Calculated properties

hexagonal La2O3 (P-3m1), substitutional iron on the lanthanum site, net spin moment: 6 μB for charge +3, 7 μB for charge +2, metastable defect configuration for charge +3 by r2SCAN (remark: the same atoms are lower as another defect; may be a broken-symmetry spin state; the spin is unsure; a lower electronic state was found; such energies were too low in their lab check) => vertical transition energy for radiative electron capture, initial charge state +3 2.78 eV